Calculated properties

Q: What does r2SCAN+rVV10 give for one CH4 molecule in amorphous Si4O5N2 (at one cell's lowest site, centred 2.63 Å from the nearest atom of the undisturbed glass, closest contact H to O 2.17 Å) (remark: not checked against measurements; a learned potential made the glass)?
A: The incorporation energy relative to the isolated gas species (negative if bound) is 0.09 eV and the vibrational zero-point contribution to the solution energy E_sol is 0.09 eV.

Task: estimate the r2SCAN+rVV10 result for one NH3 molecule in a-SiO2 with a low mass density (at one cell's bottleneck, in a ring of 8 Si and 8 O atoms, centred 2.74 Å from the nearest atom of the undisturbed glass, closest contact H to O 2.21 Å) (remark: not checked against measurements; the glass is a bond-switching model; the top is approximate, as no saddle converged).
Answer: bottleneck energy of the easiest permeation path through the glass, relative to the permeant in vacuum -0.16 eV, Ea for diffusion (highest transition state on the easiest route through the glass vs. the most stable site) 0.52 eV and ZPE correction to the permeation barrier 0.06 eV

Q: What does ωB97M-V without VV10//ωB97X-D3(BJ) give for gaseous Hf(NEt2)4 (name: tetrakis(diethylamido)hafnium)?
A: The dipole moment μ is 0.57 D.

Task: estimate the r2SCAN+rVV10//rev-vdW-DF2 result for CHC(C)CHCHC on the Si-terminated (111) surface of NiSi2 (remark: the same calculation in rev-vdW-DF2 missed its lab check; the surface itself rearranges).
Answer: E_f (vs. CH4(g), H2(g)) 9.95 eV

Q: What does r2SCAN+rVV10//rev-vdW-DF2 give for the sublimation 1/2 Hf2(C5H12N3)6Cl2(s) → HfC15ClH36N9(g) (C5H12N3 has SMILES CN(C)C(=[N-])N(C)C) (molecular crystal, space group P-1, 1 formula unit per primitive cell) (remark: the same calculation in rev-vdW-DF2 missed its lab check on differences between like compounds)?
A: The magnitude of the static lattice energy (vibrations neglected) is 221.8 kJ mol⁻¹ and the molar enthalpy of sublimation at T = 298 K, taken as the electronic sublimation energy minus 2RT is 216.9 kJ mol⁻¹.

Task: estimate the LAK on r2SCAN geometries result for an O atom (bonded to 2 Ga and 1 Zn; 3.98 Å from the defect) at an O vacancy (charge 0; the missing O was bonded to 1 In, 1 Ga and 2 Zn; nearest metals Ga at 1.5 Å, In at 1.9 Å, Zn at 2.4 Å, Zn at 2.5 Å and Zn at 3.6 Å) in low-density a-InGaZnO4 (ρ = 5.24 g/cm³) (remark: such values missed their lab check; a learned potential made the glass).
Answer: ¹⁷O QCC (C_Q) 4.26 MHz

Task: estimate the PBE0-D3(BJ) result for the gas-phase reaction Ge(guan)2 → Ge(guan) + guan (guan: N,N'-diisopropyl-2-dimethylamidoguanidinato).
Answer: shortest Ge-N distance to the leaving group in the reactant geometry 1.979 Å, maximum Ge-N distance to the leaving ligand in the reactant 2.405 Å, total Wiberg-Mayer bond order to the leaving ligand 0.97, total Bader charge of the departing ligand in the reactant complex -0.60 e and De to unrelaxed fragments 370 kJ mol⁻¹

Q: What does TASK give for interstitial hydrogen close to the interface of m-HfO2(001) with amorphous SiO2 (6.3 Å into the amorphous SiO2 from interface 1, bonded to 1 O at charge +1, bonded to 1 Si at charge -1) (remark: one site in one model; its depth differs with its charge; the same calculation in HSE06 missed its lab check)?
A: The U_eff (q = 0) is -1.39 eV.

Q: What does PBEsol on HSE06 geometries give for a P dopant on a N site (PN) in wurtzite AlN (No. 186) (charge +3, spin 1/2, about C1 symmetry, nucleus: Al with 3 N at 1.82 to 1.87 Å and 1 P at 2.22 Å, 2.22 Å from the atom with the most spin) (remark: a lower, rearranged state exists)?
A: The ²⁷Al quadrupolar coupling constant is 10.2 MHz and the integrated spin magnetization in the atom's Voronoi volume is 0.003 electrons.

Task: estimate the r2SCAN-D4//ωB97X-D3(BJ) result for the gas-phase dissociative ionization e⁻ + CuCp(py) → CuCp + pyridine⁺ + 2 e⁻ (py: pyridine) (remark: not checked against measurements).
Answer: thermodynamic energy threshold E_thr at 0 K 10.78 eV

Q: What does rev-vdW-DF2//r2SCAN+rVV10 give for the reaction HfCp(NMe2)3 → Hf(C5H5)(NMe2)2* + NMe2* (HfCp(NMe2)3 = (cyclopentadienyl)tris(dimethylamido)hafnium) on amorphous TiO2 surface with an OH density of 4.1 nm⁻² (1.46 nm² cell) (remark: r2SCAN+rVV10 missed its lab check on barriers; a higher saddle may lie on the way; one patch of a glass that a learned potential made; the adsorbed molecule has a nearly broken bond)?
A: The energy barrier with respect to the adsorbed state is 0.05 eV.

Q: What does r²SCAN give for Ru-site V in amorphous Ru50Ta50 (mean over sites) (remark: not checked against measurements; a learned potential made the glass; only 2 sites gave a value)?
A: The substitutional formation energy referenced to bulk V and bulk Ru is 0.16 eV.

Task: estimate the transition-state theory on r2SCAN+rVV10 result for the reaction Si-CH3 + H2 → Si-H + CH4 of one molecule with one Si-CH3 bond in amorphous organosilicate dielectric (SiCOH) averaging 0.67 methyl groups per silicon atom (simulated as Si27C18O45H54) (at one 1.83 Å bond picked for a low transition state, with the attacked Si bonded to 3 O and 1 C, and the leaving C to 3 H and 1 Si at angles of 110°, 111° and 113° to the bond) (remark: not checked against measurements; the glass is a bond-switching model; other bonds change too; may be several orders of magnitude too high; no tunnelling or back reaction).
Answer: log10 rate coefficient (s⁻¹, molecule already at the bond, 25 °C) -37.8 and base-10 logarithm of the per-bond reaction rate in s⁻¹ under equilibrium with the gas phase (p = 1 bar, T = 25 °C) -42.0

Q: What does RPBE//rev-vdW-DF2 give for CH2C(O)CHCHCHCH adsorbed on Rh(111) (remark: the same calculation in rev-vdW-DF2 missed its lab check)?
A: The E_f [CH4(g)/H2O(g)/H2(g) reference] is 7.81 eV.

Q: What does HSE06 ΔSCF on r2SCAN+rVV10 geometries give for a Sb atom (bonded to 3 I) of gaseous antimony triiodide (SbI3) (isolated molecule) (remark: its lab check passed, but lacked some of these elements; its calibration, in a metal, may not carry over)?
A: The Sb 3d5/2 binding energy (referenced to the vacuum level, calibrated to one measured line) is 536.68 eV.

Task: estimate the B2GP-PLYP-D3(BJ)//ωB97X-D3(BJ) result for the gas-phase ion-pair formation e⁻ + Zr(SiMe3)Cl3 → ZrCl3⁻ + SiMe3⁺ + e⁻ (remark: not checked against measurements; a ground state's spin is unsure; spin-contaminated).
Answer: thermodynamic energy threshold E_thr at 0 K 7.39 eV

Task: estimate the r2SCAN-D4/SMD//B3LYP-D4 with no outer waters and a literature proton hydration energy result for the acid–base equilibrium [Mn(NH2OH)(H2O)5]²⁺ ⇌ H⁺ + [Mn(NH2OH)(OH)(H2O)4]⁺ in aqueous medium (ligand, in any protonation state: hydroxylamine) (remark: the same calculation in ωB97M-V/SMD missed its lab check; the method's mean absolute error on like measurements is 4.0 log units).
Answer: pKa value at 25 °C 7.1

Q: What does r2SCAN with HSE06 band edges give for Ru at an interstitial site (Ru(i)) in B-Nb2O5 (No. 15) (in the growth that favours it most, with chemical potentials relative to the elements of 0 eV for Ru) (remark: a lower state may be missing; not checked against measurements)?
A: The formation energy E_f of the defect with charge +3 for a Fermi level at the top of the valence band is -7.01 eV, the formation energy E_f of the defect with charge +2 for a Fermi level at the top of the valence band is -4.86 eV and the midgap formation energy is -0.92 eV.

Task: estimate the a collision-limit estimate on PBE0-D3(BJ) result for the gas-phase reaction WOF4(NMe3) → WOF4 + NMe3 (remark: not checked against measurements).
Answer: log10(k∞,max/s⁻¹) at 200 °C 7.0, log10(k∞,max/s⁻¹) at 300 °C 8.9 and log10(k∞,max/s⁻¹) at 400 °C 10.3

Q: What does r2SCAN + spin-orbit coupling + Boltzmann transport with a constant mean free path give for Zr3Pd4 (No. 148) (r2SCAN structure) (remark: the same calculation in r2SCAN missed its lab check)?
A: The apparent carrier conc. n_Hall at 295 K (from magnitude of avg. RH) is 1.50 ×10²² cm⁻³ and the ratio of Hall mobility to mean free path (in nm) at 295 K is 1.95 cm² V⁻¹ s⁻¹.

Q: What does rev-vdW-DF2 give for *MoO2(NH)Cl → *MoO2Cl + *NH on β-Mo2N(001) (Mo/N-terminated) (remark: this method puts whole depositions too far uphill; the program warned about an electronic state)?
A: The reaction energy relative to isolated adsorbed species, without coadsorbate interactions is 0.05 eV.

Task: estimate the harmonic transition-state theory on r2SCAN+rVV10//rev-vdW-DF2 result for the reaction Ti(CH3CH(CH3)O)3(CH3C(CH3)O)* → Ti(CH3CH(CH3)O)3* + CH3C(CH3)O* on Si-terminated C49-TiSi2(021) (axes a < c < b) (remark: the same calculation in rev-vdW-DF2 missed its lab check on barriers; the barrier may be too low, as DFT didn't follow the whole path).
Answer: log10 of the forward rate constant in s⁻¹ at 200 °C -3.8, log10 of the forward rate constant in s⁻¹ at 300 °C -1.1 and log10 of the forward rate constant in s⁻¹ at 400 °C 0.8

Q: What does r2SCAN + Boltzmann transport with a constant mean free path give for WGe2 (Pnma) (r2SCAN structure, axes b < a < c) (remark: not checked against measurements)?
A: The relative resistivity change in a transverse magnetic field (orbital effect, averaged over three axes, B times mean free path of 100 T nm) is 2.9 %, the relative resistivity change in a transverse magnetic field (orbital effect, averaged over three axes, B times mean free path of 1000 T nm) is 86 %, the three-axis-averaged longitudinal orbital magnetoresistance at Bλ = 100 T·nm is 1.1 % and the three-axis-averaged longitudinal orbital magnetoresistance at Bλ = 1000 T·nm is 15 %.

Task: estimate the transition-state theory on HSE06-D3(BJ)//r2SCAN+rVV10 with a CCSD(T) cluster correction result for the reaction CH3* + H* → CH4(g) (recombinative desorption) at two bonded surface atoms (Si-CH3 and Si-H) on Si(110) surface with all other surface sites capped by H (1.25 nm² cell) (remark: r2SCAN+rVV10 missed its lab check on barriers).
Answer: common logarithm of the rate constant in s⁻¹ for going from the path's initial state over the barrier at 400 °C -10.5, common logarithm of the rate constant in s⁻¹ for going from the path's initial state over the barrier at 600 °C -5.0, common logarithm of the rate constant in s⁻¹ for going from the path's initial state over the barrier at 800 °C -1.6 and common logarithm of the rate constant in s⁻¹ for going from the path's initial state over the barrier at 1000 °C 0.8